When a neutral Ge vacancy defect (Vac_Ge) in a sheet of SrGe2As2 (35-atom simulation cell, with respect to the elemental phases) is calculated with MACE-MPA-0 (machine-learned potential), the energy of formation is 0.19 eV.
When monoclinic Co7Fe6Mn in No. 10 is calculated with PET-OMat-S (machine-learned potential), the bulk modulus is 170 GPa.
When a neutral N vacancy defect (Vac_N) (next to 1 Mg and 3 Sc) in tetragonal SnSc6MgN8 in No. 111 (32-atom simulation cell, with respect to the elemental phases) is calculated with r2SCAN+rVV10 (remark: doubtful: it includes the strain energy of another functional's geometry), the energy of formation is 4.33 eV.
We ran r2SCAN+D3(BJ) on substitutional Sb on the Te site (Sb_Te) in monoclinic TeSe2 in No. 5 (sublattice concentration 1/8) and found that its substitutional energy is -0.15 eV.